First-principles data

According to r2SCAN meta-GGA, a Sn-on-Cr substitution (Sn_Cr) (8-fold site) in Cr₄VTe₈ in P-3m1 (on 1 of 8 sublattice sites) has a density of states within about 0.4 eV of the Fermi energy of 0.462 states/eV per atom, a spin polarisation of the electronic states near the Fermi level of 50.34 %, a net μ_spin per cell of 23.77 μ_B and a highest spin magnetic moment among all atomic sites of 3.403 μ_B.
According to SG4, a neutral Al vacancy in Ti2Al in P-62m (36-atom cell) has a density of states within about 0.4 eV of the Fermi energy of 0.988 states/eV per atom.
At the HISS level, Hf₂TiSi₂ in P4/mbm shows an average volume per atom of 17.0 A^3/atom.
According to r2SCAN meta-GGA, a neutral Pt-on-Cu antisite in Pt2CuAl in I4/mmm (32-atom cell) has a density of states within about 0.4 eV of the Fermi energy of 0.261 states/eV per atom.
At the DFT (PBEsol) level, a neutral Zn antisite on the Cd site (Zn_Cd) (site 2 of 2) in MgCd₂Zn₄S₇ in Cm (28 atoms per supercell, pure elements as reference) shows a ΔEf of -0.33 eV.
According to r2SCAN meta-GGA, YbH₂O₂Cl in P2₁/m (remark: 4f levels left out) has a calculated minimum direct energy gap of 5.319 eV.
At the HSE06 hybrid DFT level, the La₂AgF₈(010) surface in C2/m (film thickness 5.6 Å) shows an electron work function of 6.10 eV.
According to r²SCAN+D3(BJ), a Bi-on-S substitution (Bi_S) in 1T-PtS₂ (on 1 of 18 sublattice sites) has a unit cell dimension a of 3.578 Å and an avg. dopant–NN distance (3 neighbors) of 2.713 Å.
At the mBEEF level, the (100) surface of Cu2Ge3O8 in C2/m (14.4 Å film) (remark: not the ground state; doubtful: it includes the strain energy of another functional's geometry) shows a surface energy per unit area of 0.59 J/m².
According to HSE06 hybrid DFT, Zn₂Ga₃AlIn₂ in C2/m has a calculated energy gap of 0.00 eV.
According to DFT-LDA, the Sc₂BiO₂(101) surface in I4/mmm (film thickness 3.5 Å) has an electron work function of 3.98 eV.
According to r²SCAN+rVV10, a neutral W vacancy (V_W) (next to 3 S and 3 Se) in W₃MoS₆Se₂ in P-6m2 (36-atom simulation cell) has an avg. 1NN radial relaxation around the defect (+ outward, − inward) of 0.000 Å and a maximum host-atom displacement of 0.153 Å.